{"formula": "B2S3", "sg": "P3121", "xc": "MACE-MPA-0+D3(BJ) (machine-learned potential)", "incompressibility [GPa]": 30}